Relaxed structures from a DFT study of these cases:
- C on Si's site with added H near the interface of SiO2 on the polar faces of 4H-SiC
- C on Si's site near the interface of SiO2 on the polar faces of 4H-SiC

They can include metastable forms and reference structures, such as a clean host or a free molecule. Learned potentials proposed many of the starting structures, and made any amorphous part.

A periodic cell (C92H9O63Si119, charge -1), relaxed in r2SCAN:
283
Lattice="11.0972 0 0 -0.4268 11.089 0 -0.8096 0.6209 25.9901" pbc="T T T"
C 4.034 4.668 0.516
C 3.179 7.623 0.649
C 7.95 1.027 0.704
C 4.91 1.637 0.654
C 1.855 2.394 0.748
C 9.97 3.084 0.715
C 0.826 5.348 0.691
C 10.817 0.085 0.794
C 6.994 3.894 0.78
C 6.335 6.916 0.83
C 0.177 8.308 0.827
C 8.203 8.855 0.845
C 5.285 9.822 0.805
C 2.31 10.563 0.773
C 8.937 6.343 1.037
Si 3.604 2.913 1.231
Si 2.676 5.869 1.154
Si 6.588 2.178 1.331
Si 0.548 3.604 1.333
Si 8.685 4.445 1.312
Si 5.749 5.16 1.319
Si 7.018 10.291 1.293
Si 1.434 0.66 1.378
Si 10.737 6.638 1.442
Si 4.908 8.082 1.354
Si 1.89 8.82 1.353
Si 9.94 9.467 1.421
Si 4.019 11.05 1.374
Si 9.605 1.397 1.463
C 7.822 7.359 1.488
C 2.711 5.854 3.121
C 7.814 7.364 3.115
C 6.572 2.16 3.228
C 3.593 2.909 3.162
C 0.587 3.627 3.234
C 8.709 4.366 3.234
C 5.697 5.12 3.209
C 4.847 8.087 3.234
C 1.882 8.818 3.244
C 7.006 10.334 3.208
C 1.447 0.68 3.262
C 9.576 1.407 3.311
C -0.253 6.596 3.303
C 9.978 9.534 3.289
C 4.012 11.049 3.254
Si 5.288 3.396 3.833
Si 2.306 4.138 3.804
Si 7.42 5.622 3.808
Si 4.415 6.352 3.817
Si 1.46 7.084 3.848
Si 6.563 8.587 3.824
Si 6.148 0.448 3.862
Si 3.16 1.192 3.854
Si 0.183 1.915 3.899
Si 8.277 2.658 3.866
Si 10.409 4.86 3.867
Si 9.532 7.814 3.868
Si 3.58 9.319 3.869
Si 0.597 10.038 3.883
Si 8.702 10.772 3.892
C 5.292 3.391 5.742
C 2.319 4.136 5.728
C 7.424 5.621 5.722
C 4.427 6.354 5.728
C 6.571 8.576 5.733
C 6.148 0.431 5.759
C 3.163 1.185 5.762
C 0.179 1.911 5.785
C 8.275 2.646 5.762
C 10.421 4.86 5.76
C 1.47 7.087 5.751
C 9.547 7.818 5.763
C 3.586 9.317 5.768
C 0.601 10.041 5.781
C 8.703 10.773 5.779
Si 5.712 5.126 6.344
Si 1.459 0.682 6.399
Si 9.557 1.413 6.378
Si 6.568 2.151 6.373
Si 3.591 2.906 6.38
Si 0.616 3.641 6.371
Si 8.706 4.377 6.354
Si 2.738 5.855 6.377
Si -0.243 6.589 6.358
Si 7.84 7.34 6.361
Si 4.864 8.078 6.365
Si 1.886 8.809 6.39
Si 9.985 9.543 6.39
Si 6.995 10.29 6.39
Si 4.016 11.039 6.39
C 8.713 4.371 8.244
C 5.713 5.124 8.239
C -0.232 6.594 8.245
C 7.844 7.343 8.242
C 1.462 0.683 8.295
C 9.561 1.405 8.258
C 6.566 2.139 8.262
C 3.597 2.898 8.286
C 0.627 3.64 8.258
C 2.742 5.853 8.282
C 4.87 8.075 8.268
C 1.89 8.809 8.286
C 9.993 9.546 8.283
C 6.998 10.291 8.289
C 4.018 11.033 8.292
Si 10.022 3.12 8.849
Si 6.978 3.871 8.836
Si 9.145 6.125 8.826
Si 7.859 0.93 8.915
Si 4.868 1.664 8.939
Si 1.893 2.414 8.924
Si 4.019 4.621 8.914
Si 1.036 5.358 8.908
Si 6.148 6.842 8.888
Si 3.172 7.577 8.917
Si 0.181 8.312 8.902
Si 8.28 9.057 8.904
Si 5.293 9.795 8.923
Si 2.315 10.535 8.919
Si -0.681 11.278 8.908
C 10.039 3.105 10.716
C 6.974 3.858 10.692
C 9.15 6.128 10.68
C 7.867 0.931 10.832
C 1.896 2.419 10.837
C 4.027 4.619 10.828
C 1.04 5.352 10.825
C 6.154 6.839 10.79
C 3.181 7.578 10.828
C 0.182 8.305 10.798
C 8.285 9.055 10.804
C 5.299 9.793 10.833
C 2.315 10.534 10.813
C -0.679 11.284 10.806
C 4.869 1.66 10.873
Si 8.721 4.364 11.111
Si 1.461 0.685 11.419
Si 5.76 5.101 11.395
Si -0.268 6.57 11.403
Si 7.871 7.308 11.393
Si 1.886 8.809 11.429
Si 10.003 9.552 11.406
Si 7.011 10.288 11.448
Si 9.577 1.434 11.461
Si 6.595 2.173 11.456
Si 3.591 2.911 11.504
Si 0.592 3.631 11.463
Si 2.754 5.853 11.46
Si 4.891 8.069 11.47
Si 4.012 11.007 11.487
C 8.731 4.344 12.837
C 1.47 0.684 13.28
C 5.808 5.086 13.278
C -0.292 6.54 13.307
C 7.894 7.277 13.292
C 1.873 8.803 13.309
C 10.011 9.566 13.279
C 7.016 10.284 13.34
C 9.578 1.458 13.45
C 6.613 2.182 13.393
C 0.558 3.632 13.425
C 2.777 5.866 13.37
C 4.913 8.061 13.416
C 4.015 10.987 13.413
C 3.577 2.928 13.47
Si 7.629 5.445 13.81
Si 8.348 2.885 13.896
Si 10.187 4.8 13.865
Si 4.55 6.304 13.935
Si 1.414 7.079 13.91
Si 9.59 7.82 13.856
Si 0.613 10.052 13.903
Si 8.723 10.781 13.95
Si 6.166 0.433 13.977
Si 3.158 1.154 13.974
Si 0.221 1.879 14.015
Si 5.342 3.418 13.972
Si 6.657 8.531 13.976
Si 3.553 9.222 14.048
Si 2.244 4.202 14.053
C 8.71 4.414 15.163
H 1.253 7.149 15.358
O 9.536 7.944 15.488
O 6.072 0.432 15.595
O 2.961 1.036 15.608
O 5.512 3.626 15.605
O 4.803 6.169 15.564
O 6.987 8.559 15.61
O 0.675 10.218 15.552
O 8.729 10.514 15.584
O 0.433 1.661 15.678
O 2.005 4.484 15.671
O 3.34 8.948 15.671
Si 1.541 0.548 16.247
H 8.689 4.453 16.25
Si 8.485 8.999 16.15
Si 5.202 4.919 16.533
H 10.407 1.725 17.144
Si 2.414 5.137 17.108
O 2.455 6.754 17.102
Si 3.103 8.246 17.133
Si 6.251 0.711 17.163
O 7.467 1.755 17.347
O 3.897 4.579 17.421
O 6.3 5.279 17.656
O 8.769 8.923 17.713
O 4.907 1.385 17.781
O 4.567 8.163 17.803
O 1.254 11.498 17.845
O 6.133 10.361 17.855
O 10.022 1.47 17.995
O 2.122 9.106 18.091
O 1.52 4.574 18.328
Si 8.618 2.106 18.433
O 8.746 3.729 18.545
O 8.976 6.435 18.708
Si 5.616 9.042 18.652
Si 8.426 7.945 18.954
Si 1.513 10.327 18.972
O 6.811 8.035 19.068
Si 4.587 2.183 19.162
O 3.027 2.581 19.251
Si 5.917 5.014 19.255
O 5.529 3.454 19.381
Si 8.737 5.035 19.512
Si 1.928 3.691 19.646
H 4.863 5.9 19.734
O 0.093 10.027 19.667
O 8.162 1.399 19.817
O 4.896 9.561 19.985
O 7.255 5.198 20.145
O 0.578 2.985 20.18
O 2.551 10.657 20.197
O 4.989 1.166 20.343
O 9.115 8.535 20.272
O 9.833 4.821 20.667
Si 4.107 10.755 20.715
O 2.528 4.639 20.843
Si -0.961 9.65 20.84
Si 8.704 1.117 21.318
Si -0.453 3.567 21.314
O 9.25 10.907 21.343
O 9.622 2.393 21.698
O 1.161 6.696 21.707
Si 1.742 5.244 22.141
O -0.147 8.997 22.071
O 7.392 0.916 22.271
O 4.6 10.629 22.254
O 0.534 4.187 22.456
Si 0.271 7.589 22.741
O 10.053 6.726 23.086
Si 5.673 11.493 23.143
O 2.594 5.519 23.487
O 9.29 4.121 23.825
O 5.205 1.522 23.866
O 1.236 7.889 24.021
O 4.087 3.682 24.239
Si 9.455 5.725 24.242
O 9.729 1.809 24.297
O 6.712 8.225 24.289
O 2.602 1.556 24.369
O 5.095 5.965 24.396
O 4.025 8.164 24.402
O 2.452 10.1 24.364
O 6.225 10.649 24.396
O 0.017 11.099 24.377
O 8.741 10.199 24.463
Si 3.688 5.171 24.633
O 7.993 6.012 24.67
Si 4.056 2.185 24.763
Si 2.5 8.539 24.792
Si 5.428 7.463 24.919
Si 7.311 9.582 24.949
Si 1.517 11.276 24.922
Si 9.649 11.479 24.942
Si 8.864 3.037 24.953
O 7.439 2.135 25.293
O -0.295 5.856 25.268
H 0.982 3.007 25.64
H 6.234 4.534 25.678
H -0.672 8.863 25.723
H 4.453 10.446 25.704
H 8.098 6.96 25.921

A periodic cell (C92H9O63Si119, net moment 1 μB), relaxed in r2SCAN:
283
Lattice="11.0972 0 0 -0.4268 11.089 0 -0.8096 0.6209 25.9901" pbc="T T T"
C 4.036 4.67 0.519
C 3.168 7.634 0.639
C 7.935 1.034 0.738
C 4.9 1.636 0.672
C 0.885 5.334 0.698
C 10.796 0.129 0.798
C 1.844 2.406 0.767
C 9.946 3.123 0.792
C 6.981 3.889 0.803
C 6.309 6.925 0.834
C 0.158 8.326 0.801
C 8.202 8.855 0.826
C 5.271 9.83 0.81
C 2.287 10.578 0.767
Si 3.596 2.914 1.248
Si 2.697 5.877 1.18
C 8.89 6.269 1.159
Si 5.733 5.162 1.338
Si 7.004 10.29 1.308
Si 1.423 0.676 1.397
Si 6.565 2.17 1.367
Si 0.552 3.612 1.38
Si 8.647 4.414 1.413
Si 10.722 6.636 1.371
Si 4.887 8.098 1.372
Si 1.872 8.831 1.351
Si 9.935 9.489 1.41
Si 3.999 11.053 1.385
Si 9.588 1.408 1.507
C 7.801 7.34 1.45
C 2.717 5.857 3.13
C 7.81 7.359 3.107
C 3.587 2.911 3.173
C 5.691 5.121 3.219
C 4.838 8.089 3.241
C 1.874 8.819 3.237
C 6.999 10.333 3.212
C 1.437 0.683 3.272
C 9.567 1.407 3.339
C 6.562 2.16 3.251
C 0.583 3.627 3.26
C 8.693 4.359 3.287
C -0.252 6.587 3.258
C 9.972 9.538 3.277
C 4 11.048 3.26
Si 2.305 4.14 3.824
Si 7.406 5.625 3.835
Si 4.411 6.354 3.836
Si 1.454 7.083 3.843
Si 6.556 8.588 3.829
Si 6.136 0.443 3.877
Si 3.152 1.192 3.869
Si 0.177 1.913 3.925
Si 8.263 2.645 3.907
Si 5.278 3.396 3.855
Si 10.408 4.866 3.884
Si 9.536 7.81 3.852
Si 3.569 9.32 3.88
Si 0.589 10.038 3.889
Si 8.696 10.767 3.907
C 2.314 4.135 5.738
C 7.414 5.621 5.735
C 4.421 6.353 5.737
C 1.461 7.084 5.745
C 9.544 7.813 5.749
C 6.566 8.572 5.733
C 6.14 0.426 5.767
C 3.156 1.183 5.771
C 0.172 1.909 5.8
C 8.266 2.641 5.785
C 5.285 3.389 5.754
C 10.415 4.861 5.768
C 3.577 9.314 5.772
C 0.594 10.039 5.782
C 8.696 10.768 5.786
Si 1.453 0.678 6.412
Si 9.551 1.407 6.397
Si 6.558 2.146 6.391
Si 3.584 2.903 6.395
Si 0.611 3.64 6.385
Si 8.7 4.376 6.37
Si 5.703 5.124 6.362
Si 2.73 5.855 6.386
Si -0.249 6.589 6.366
Si 7.836 7.339 6.367
Si 4.858 8.076 6.376
Si 1.878 8.805 6.397
Si 9.98 9.537 6.395
Si 6.989 10.286 6.401
Si 4.008 11.035 6.402
C 5.706 5.12 8.248
C -0.238 6.591 8.247
C 7.84 7.34 8.244
C 1.455 0.678 8.301
C 9.555 1.398 8.268
C 6.558 2.134 8.273
C 3.59 2.894 8.295
C 0.62 3.637 8.265
C 8.707 4.367 8.252
C 2.735 5.85 8.286
C 4.865 8.072 8.272
C 1.883 8.803 8.288
C 9.988 9.54 8.284
C 6.992 10.286 8.294
C 4.011 11.028 8.298
Si 6.971 3.866 8.847
Si 9.14 6.121 8.834
Si 7.852 0.924 8.926
Si 1.886 2.409 8.934
Si 10.016 3.114 8.859
Si 4.012 4.617 8.924
Si 1.029 5.355 8.917
Si 6.143 6.838 8.896
Si 3.167 7.573 8.924
Si 0.175 8.307 8.909
Si 8.276 9.052 8.911
Si 5.287 9.79 8.931
Si 2.309 10.529 8.927
Si -0.687 11.271 8.917
Si 4.86 1.659 8.95
C 10.033 3.098 10.722
C 6.968 3.852 10.699
C 9.145 6.121 10.685
C 7.861 0.924 10.837
C 1.889 2.413 10.842
C 4.021 4.613 10.833
C 1.034 5.346 10.829
C 6.149 6.832 10.795
C 3.176 7.571 10.832
C 0.176 8.298 10.802
C 8.28 9.047 10.806
C 5.293 9.786 10.836
C 2.309 10.527 10.816
C -0.685 11.276 10.811
C 4.862 1.653 10.879
Si 8.715 4.357 11.118
Si 1.455 0.678 11.424
Si 5.755 5.095 11.402
Si -0.274 6.563 11.41
Si 7.866 7.301 11.4
Si 1.881 8.801 11.434
Si 9.997 9.545 11.412
Si 9.57 1.427 11.467
Si 6.589 2.166 11.463
Si 3.584 2.904 11.51
Si 0.586 3.625 11.47
Si 2.748 5.847 11.467
Si 4.886 8.062 11.475
Si 7.006 10.279 11.452
Si 4.006 10.999 11.491
C 8.726 4.337 12.843
C 1.465 0.676 13.282
C 5.803 5.077 13.284
C -0.297 6.532 13.312
C 7.889 7.268 13.297
C 1.868 8.794 13.311
C 10.005 9.557 13.283
C 7.013 10.273 13.339
C 6.607 2.172 13.398
C 0.552 3.624 13.428
C 2.771 5.857 13.376
C 4.908 8.052 13.419
C 4.01 10.977 13.415
C 9.572 1.449 13.453
C 3.572 2.919 13.472
Si 7.623 5.437 13.816
Si 8.343 2.877 13.901
Si 10.182 4.792 13.871
Si 4.544 6.296 13.939
Si 1.408 7.07 13.915
Si 9.585 7.811 13.862
Si 0.608 10.043 13.903
Si 6.164 0.418 13.972
Si 3.155 1.146 13.974
Si 0.215 1.871 14.015
Si 5.336 3.408 13.976
Si 6.652 8.522 13.978
Si 3.548 9.211 14.05
Si 8.718 10.772 13.953
Si 2.239 4.191 14.055
C 8.704 4.407 15.168
H 1.247 7.141 15.362
O 9.531 7.935 15.494
O 6.085 0.39 15.589
O 2.958 1.028 15.607
O 5.505 3.615 15.61
O 4.792 6.159 15.57
O 6.98 8.55 15.613
O 0.671 10.207 15.551
O 8.723 10.506 15.587
O 0.427 1.652 15.678
O 2.003 4.463 15.676
O 3.334 8.927 15.671
Si 1.537 0.54 16.238
Si 8.478 8.991 16.151
H 8.683 4.445 16.254
Si 5.195 4.909 16.535
H 10.414 1.691 17.136
Si 2.408 5.115 17.112
O 2.433 6.731 17.111
Si 3.092 8.219 17.127
Si 6.259 0.67 17.153
O 7.478 1.706 17.349
O 3.894 4.571 17.432
O 4.917 1.362 17.748
O 6.297 5.264 17.661
O 8.754 8.915 17.718
O 4.555 8.125 17.801
O 1.246 11.489 17.835
O 6.121 10.327 17.866
O 10.038 1.452 17.996
O 2.117 9.089 18.083
O 1.519 4.535 18.335
Si 8.629 2.082 18.419
O 8.738 3.708 18.507
O 8.974 6.425 18.706
Si 5.6 9.004 18.651
Si 1.504 10.313 18.948
Si 8.412 7.931 18.95
Si 4.597 2.149 19.128
O 6.798 8.003 19.077
O 3.028 2.508 19.201
Si 5.915 4.988 19.254
O 5.52 3.428 19.376
Si 8.735 5.008 19.477
Si 1.94 3.611 19.616
O 0.077 10.012 19.634
O 8.192 1.401 19.828
H 4.871 5.875 19.756
O 4.872 9.515 19.987
O 7.264 5.159 20.14
O 0.588 2.909 20.166
O 2.529 10.644 20.184
O 5.005 1.127 20.305
O 9.091 8.53 20.278
O 9.85 4.775 20.614
Si 4.087 10.729 20.683
O 2.571 4.506 20.84
Si -0.96 9.637 20.813
Si 8.715 1.104 21.326
Si -0.44 3.53 21.268
O 9.279 10.901 21.362
O 1.379 6.679 21.615
O 9.614 2.399 21.747
O -0.108 8.942 22.011
Si 1.801 5.176 22.102
O 4.558 10.626 22.233
O 7.398 0.881 22.28
O 0.526 4.18 22.423
Si 0.437 7.554 22.609
O -0.777 6.514 22.898
Si 5.646 11.465 23.111
O 2.617 5.423 23.478
O 5.219 1.492 23.883
O 1.292 7.847 23.962
O 8.867 4.484 24.073
O 4.222 3.692 24.291
Si 9.797 5.836 24.256
O 6.766 8.16 24.343
O 2.355 10.122 24.344
O 6.144 10.548 24.344
O 2.62 1.599 24.376
O 9.748 2.06 24.359
O 5.094 6.019 24.4
O 4.027 8.256 24.385
O -0.03 11.268 24.356
O 8.676 10.386 24.451
Si 3.71 5.157 24.643
H 8.044 7.228 24.577
Si 4.087 2.186 24.781
Si 2.482 8.572 24.784
O 8.943 7.035 24.905
Si 5.367 7.52 24.946
Si 7.316 9.628 24.948
Si 1.479 11.338 24.915
Si 9.61 11.656 24.939
Si 8.773 3.165 25.058
O 7.42 2.162 25.328
O -0.02 5.632 25.253
H 0.964 3.03 25.661
H 6.208 4.501 25.701
H -0.684 8.926 25.697
H 4.437 10.454 25.708

A periodic cell (C92H9O63Si119, charge +3), relaxed in r2SCAN:
283
Lattice="11.0972 0 0 -0.4268 11.089 0 -0.8096 0.6209 25.9901" pbc="T T T"
O 9.68 5.682 0.376
C 4.177 4.652 0.47
C 6.23 6.997 0.517
C 8.202 8.991 0.525
C 4.989 1.663 0.637
C 3.219 7.622 0.59
C 10.872 0.059 0.724
C 8.013 1.048 0.718
C 1.962 2.354 0.741
C 7.163 3.952 0.7
C 1.13 5.241 0.745
C 0.179 8.223 0.73
C 5.322 9.856 0.738
C 2.347 10.544 0.726
C 10.115 2.989 0.798
C 7.494 7.712 0.97
Si 3.696 2.904 1.235
Si 5.856 5.177 1.242
Si 2.873 5.843 1.169
Si 7.03 10.359 1.242
Si 6.658 2.203 1.324
Si 8.871 4.247 1.32
Si -0.093 6.511 1.348
Si 4.89 8.142 1.292
Si 1.927 8.803 1.314
Si 9.988 9.437 1.329
Si 4.059 11.067 1.35
Si 1.503 0.636 1.366
Si 0.71 3.53 1.411
Si 9.69 1.316 1.498
C 7.899 7.334 2.133
C 3.676 2.902 3.146
C 5.815 5.137 3.147
C 2.823 5.834 3.105
C 1.51 0.654 3.235
C 6.654 2.161 3.198
C 8.819 4.377 3.178
C -0.2 6.535 3.193
C 4.941 8.069 3.175
C 1.941 8.79 3.191
C 10.022 9.483 3.215
C 7.082 10.294 3.157
C 4.076 11.036 3.217
C 9.656 1.363 3.317
C 0.685 3.587 3.263
C 7.929 7.324 3.457
Si 6.211 0.436 3.848
Si 5.361 3.389 3.828
Si 2.403 4.118 3.832
Si 4.51 6.345 3.822
Si 1.557 7.056 3.818
Si 3.228 1.176 3.855
Si 0.262 1.876 3.929
Si 8.358 2.614 3.865
Si 10.516 4.818 3.887
Si 7.497 5.495 3.909
Si 9.729 7.794 3.95
Si 6.58 8.624 3.916
Si 3.643 9.306 3.851
Si 0.661 10.018 3.864
Si 8.766 10.734 3.902
C 6.21 0.421 5.73
C 3.221 1.171 5.743
C 8.343 2.637 5.737
C 5.355 3.386 5.718
C 2.386 4.122 5.723
C 10.484 4.845 5.749
C 4.498 6.345 5.712
C 1.522 7.062 5.708
C 3.64 9.298 5.735
C 0.652 10.024 5.748
C 0.24 1.89 5.785
C 7.484 5.581 5.755
C 9.638 7.801 5.785
C 6.61 8.58 5.768
C 8.758 10.745 5.768
Si 1.52 0.664 6.408
Si 9.619 1.392 6.39
Si 6.625 2.142 6.374
Si 3.652 2.889 6.39
Si 0.683 3.62 6.389
Si 8.779 4.349 6.391
Si 5.757 5.106 6.378
Si 2.8 5.839 6.382
Si -0.168 6.562 6.393
Si 7.898 7.33 6.388
Si 4.905 8.067 6.397
Si 1.937 8.792 6.383
Si 10.051 9.539 6.419
Si 7.048 10.291 6.423
Si 4.072 11.025 6.39
C 9.603 1.392 8.25
C 6.612 2.13 8.246
C 8.763 4.356 8.246
C 5.754 5.113 8.242
C -0.181 6.578 8.247
C 7.89 7.333 8.24
C 1.507 0.667 8.282
C 3.645 2.885 8.275
C 0.674 3.627 8.252
C 2.787 5.843 8.268
C 4.909 8.064 8.27
C 1.933 8.793 8.263
C 10.039 9.536 8.282
C 7.041 10.286 8.292
C 4.064 11.02 8.274
Si 7.019 3.858 8.849
Si 9.191 6.113 8.843
Si 7.901 0.923 8.931
Si 4.911 1.652 8.946
Si 1.939 2.399 8.932
Si 10.069 3.105 8.863
Si 4.059 4.608 8.929
Si 1.083 5.343 8.925
Si 6.187 6.832 8.907
Si 3.211 7.565 8.93
Si 0.225 8.301 8.913
Si 8.322 9.05 8.921
Si 5.332 9.787 8.938
Si 2.358 10.521 8.92
Si -0.637 11.269 8.92
C 10.069 3.096 10.714
C 7.002 3.85 10.691
C 9.179 6.121 10.681
C 7.895 0.926 10.829
C 1.926 2.409 10.827
C 4.055 4.61 10.826
C 1.07 5.343 10.822
C 6.183 6.831 10.792
C 3.208 7.568 10.824
C 0.21 8.296 10.792
C 8.311 9.047 10.804
C 5.325 9.786 10.831
C 2.344 10.524 10.799
C -0.652 11.276 10.8
C 4.899 1.651 10.866
Si 8.749 4.355 11.12
Si 1.489 0.676 11.42
Si 5.787 5.094 11.409
Si -0.241 6.562 11.415
Si 7.898 7.301 11.411
Si 1.912 8.8 11.431
Si 10.028 9.544 11.411
Si 9.602 1.427 11.468
Si 6.621 2.166 11.468
Si 3.617 2.9 11.514
Si 0.621 3.622 11.468
Si 2.78 5.844 11.47
Si 4.916 8.062 11.482
Si 7.034 10.283 11.459
Si 4.034 11 11.492
C 8.747 4.341 12.841
C 1.483 0.678 13.272
C 5.823 5.083 13.286
C -0.277 6.536 13.31
C 7.909 7.274 13.302
C 1.884 8.798 13.297
C 10.021 9.559 13.275
C 7.025 10.284 13.345
C 9.59 1.454 13.433
C 6.626 2.179 13.396
C 0.573 3.626 13.41
C 2.791 5.859 13.368
C 4.925 8.056 13.42
C 4.021 10.982 13.407
C 3.59 2.919 13.472
Si 7.645 5.439 13.82
Si 8.363 2.88 13.899
Si 10.205 4.794 13.868
Si 4.558 6.3 13.943
Si 1.429 7.075 13.909
Si 9.604 7.818 13.871
Si 0.622 10.045 13.894
Si 8.736 10.781 13.947
Si 6.167 0.432 13.979
Si 3.164 1.146 13.983
Si 0.228 1.876 13.997
Si 5.353 3.415 13.982
Si 6.667 8.53 13.985
Si 3.558 9.218 14.046
Si 2.251 4.194 14.052
C 8.731 4.407 15.166
H 1.264 7.154 15.353
O 9.542 7.957 15.502
O 0.658 10.21 15.538
O 6.012 0.449 15.592
O 2.938 1.023 15.615
O 5.503 3.628 15.614
O 4.773 6.163 15.574
O 6.989 8.575 15.619
O 8.74 10.53 15.58
O 0.41 1.665 15.658
O 1.975 4.476 15.664
O 3.309 8.943 15.659
Si 1.501 0.546 16.228
Si 8.489 9.02 16.151
H 8.713 4.45 16.252
Si 5.156 4.91 16.543
Si 6.147 0.793 17.15
H 10.351 1.762 17.09
Si 2.366 5.127 17.104
O 2.418 6.74 17.103
Si 3.027 8.245 17.113
O 7.377 1.829 17.305
O 3.845 4.553 17.427
O 4.813 1.524 17.742
O 6.232 5.291 17.686
O 8.739 8.972 17.728
O 4.473 8.208 17.822
O 1.131 11.498 17.837
O 9.953 1.554 17.948
O 5.995 10.457 17.893
O 1.999 9.088 18.047
O 1.44 4.593 18.326
Si 8.541 2.173 18.366
O 8.661 3.786 18.571
Si 5.521 9.099 18.643
O 8.902 6.487 18.728
Si 8.332 7.992 18.939
Si 1.388 10.301 18.92
O 6.723 8.094 19.043
Si 4.484 2.268 19.148
Si 5.816 5.072 19.274
O 2.925 2.655 19.355
O 5.426 3.519 19.469
Si 8.628 5.094 19.519
O 8.081 1.44 19.746
Si 1.779 3.739 19.667
H 4.762 5.973 19.737
O 0.011 9.958 19.707
O 4.822 9.571 20.022
O 2.424 10.669 20.13
O 0.426 3.013 20.208
O 7.155 5.28 20.175
O 4.903 1.18 20.268
O 8.949 8.566 20.321
Si 3.962 10.789 20.612
O 9.698 4.879 20.721
Si 9.998 9.675 20.833
O 2.24 4.738 20.909
Si 8.58 1.155 21.234
Si -0.625 3.58 21.308
O 9.168 10.981 21.311
O 9.4 2.461 21.749
O 0.699 6.621 21.989
O 7.259 0.901 22.18
Si 1.471 5.211 22.25
O -0.439 9.02 22.188
O 4.321 10.735 22.203
O 0.283 4.129 22.574
Si -0.01 7.689 22.948
Si 5.521 11.477 22.973
H 7.204 7.697 23.307
O 2.458 5.465 23.535
O 9.718 7.058 23.731
O 5.3 1.449 23.989
O 6.068 10.347 24.035
O 1.073 7.978 24.126
O 3.909 8.16 24.128
O 4.178 3.67 24.17
O 5.076 5.958 24.189
O 6.857 8.034 24.154
O 8.701 10.524 24.232
O 9.875 2.126 24.31
O 8.739 4.577 24.285
O 2.437 10.127 24.313
O 0.039 11.238 24.3
O 2.657 1.598 24.365
Si 3.672 5.126 24.543
Si 5.248 7.469 24.681
Si 2.44 8.575 24.729
Si 7.372 9.769 24.695
Si 10.127 0.611 24.844
Si 4.116 2.192 24.754
Si 9.616 5.848 24.797
Si 1.54 11.326 24.873
Si 8.85 3.119 25.069
O 7.537 2.094 25.311
O 0.043 5.589 25.307
H 1.055 3.009 25.638
H 6.34 4.515 25.596
H -0.605 8.854 25.625
H 4.474 10.496 25.635
